Relaxed structures from a DFT study of a free-standing (001) film of 6 cation layers cut from polar orthorhombic (Pca21) HfO2; polar axis c, 1×2 cell, with 2 × (OH⁻ added on the positive face and H⁺ added on the negative face), doped with 1 N for O and 1 F for O per 52 Å² cell

They can include metastable forms, forms that only their symmetry keeps from distorting, and reference structures, such as a clean host or a free molecule. Many lattices were held, and may come from another functional. Learned potentials proposed many of the starting structures, and made any amorphous part.

A film (1 F, 4 H, 24 Hf, 1 N and 48 O atoms), relaxed in r2SCAN+rVV10:
78
Lattice="5.0147 0 0 0 10.4495 0 0 0 31" pbc="T T F"
H 2.193 3.654 7.013
H 3.398 4.647 7.573
N 2.636 4.028 7.848
F 2.157 1.136 7.978
O 4.661 5.981 8.645
O 0.551 8.615 8.664
O 0.293 3.191 8.964
O 4.346 0.6 9.298
Hf 3.518 2.448 9.252
Hf 1.181 4.91 9.308
Hf 4.025 7.675 9.444
Hf 1.152 10.383 9.354
O 2.353 6.51 10.287
O 2.744 9.147 10.3
O 2.149 1.357 10.525
O 2.714 3.893 10.502
O 4.69 7.205 11.228
O 0.439 4.649 11.261
O 0.467 9.79 11.279
O 4.481 2.117 11.412
Hf 3.692 0.258 11.652
Hf 1.505 8.04 11.711
Hf 1.307 2.802 11.827
Hf 3.633 5.359 11.756
O 2.341 6.584 12.936
O 2.828 9.191 12.911
O 2.292 1.335 12.997
O 2.731 3.983 13.019
O 4.641 0.624 13.642
O 4.64 5.856 13.621
O 0.513 8.447 13.631
O 0.45 3.267 13.742
Hf 3.698 2.402 14.233
Hf 3.764 7.659 14.226
Hf 1.382 10.258 14.218
Hf 1.363 5.06 14.29
O 2.332 1.229 15.498
O 2.772 3.848 15.518
O 2.372 6.463 15.481
O 2.804 9.073 15.503
O 4.665 1.938 16.099
O 4.716 7.132 16.054
O 0.452 9.781 16.09
O 0.45 4.581 16.193
Hf 3.729 0.167 16.733
Hf 1.385 2.773 16.745
Hf 1.399 7.992 16.722
Hf 3.698 5.412 16.776
O 2.355 1.373 18.002
O 2.758 3.978 18.024
O 2.345 6.615 18.021
O 2.794 9.222 18.133
O 4.728 0.731 18.524
O 0.393 8.455 18.453
O 0.403 3.283 18.637
O 4.633 5.951 18.681
Hf 3.708 2.399 19.241
Hf 1.339 5.075 19.227
Hf 1.342 10.236 19.225
Hf 3.739 7.72 19.412
O 2.322 1.214 20.515
O 2.682 3.805 20.47
O 2.259 6.382 20.522
O 4.947 9.472 20.558
O 2.458 9.081 20.873
O 0.231 4.396 21.235
O 4.726 1.746 21.256
O 4.575 7.011 21.273
Hf 3.749 0.082 21.809
Hf 1.479 2.778 21.756
Hf 3.438 5.272 21.765
Hf 0.947 8.192 21.965
O 2.283 1.129 23.036
O 2.507 4.002 22.991
O 2.238 6.905 23.062
O 4.87 9.414 23.079
H 2.357 1.267 23.984
H 2.134 6.665 23.987
